Compound & System & Method & Remark & Activation barrier from the separately adsorbed reactants [eV] \\
\hline
the reaction BF* + H* → HF* + B* on Ru(0001) & - & rev-vdW-DF2 & this method missed its lab check & 2.47 \\
the reaction Rh(EtCp)(chd)* + O* → Rh(cyclo[CH2CHCHCHCHCH])(EtCp)* + OH* on Rh(111) & chd: 1,3-cyclohexadiene & rev-vdW-DF2 & this method missed its lab check & 1.18 \\
the reaction MoO2I2* + Al* → MoO2I* + AlI* on Mo(321) & - & RPBE//rev-vdW-DF2 & - & 0.26 \\
the reaction CH2CHCH* + O* → CH2CHC* + OH* on Ir(211) & - & r²SCAN+rVV10//rev-vdW-DF2 & the same calculation in rev-vdW-DF2 missed its lab check; a much lower path may exist & 1.91 \\